Task: estimate the PBEsol on HSE06 geometries result for a vacancy of Si next to interstitial O in diamond cubic Si in Fd-3m (charge +1, spin 1/2, about C2v symmetry, nucleus: Si with 4 Si at 2.36 to 2.37 Å, 5.76 Å from the atom with the most spin, mean of 2 alike) (remark: another electronic state than HSE06's; the isotropic part lacks core polarization).
Answer: ²⁹Si isotropic hyperfine coupling constant -2.89 MHz and ²⁹Si dipolar hyperfine coupling T (A∥ = a<sub>iso</sub> + 2T) -0.33 MHz